Simulation summary

Ge3Sn3N8 [C2, No. 5]
functional: PBE
mean atomic volume: 13.4 Å³ per atom

SnSiO4 [Pmn21, No. 31]
functional: r2SCAN
mean atomic volume: 9.9 Å³ per atom